Simulation summary

rev-vdW-DF2 run on tungsten molybdenum selenide WMoSe₄ (space group P6̄m2, #187) (remark: doubtful) finished: m_h* (harmonic average over directions) = 0.956 m_0
PBEsol+D3(BJ) run on indium gallium selenide InGaSe₂ (space group P3m1, #156) finished: m_h* (harmonic average over directions) = 0.173 m_0
PBEsol run on Ge₃Si₃N₈ (space group C2, #5) (remark: doubtful) finished: m_h* (harmonic average over directions) = 1.352 m_0
vdW-DF-C09 run on NaBaZrBiO₆ (space group F4̄3m, #216) (remark: doubtful) finished: m_h* (harmonic average over directions) = 1.491 m_0
GLLB-SC run on Sc₂Se₂Te, ultrathin sheet, +0.75% biaxial strain in its plane finished: m_h* (harmonic average over directions) = 0.376 m_0
PBEsol run on MgNiO2 (space group R-3m) (remark: doubtful) finished: m_h* (harmonic average over directions) = 4.015 m_0
r2SCAN+rVV10 run on KSb₂NbO₆ (space group P4mm, #99) (remark: doubtful) finished: m_h* (harmonic average over directions) = 6.022 m_0
LDA run on rubidium gallium oxide RbGaO₂ (space group Fd3̄m, #227), -2% biaxial strain in the (001) plane (remark: doubtful) finished: m_h* (harmonic average over directions) = 1.760 m_0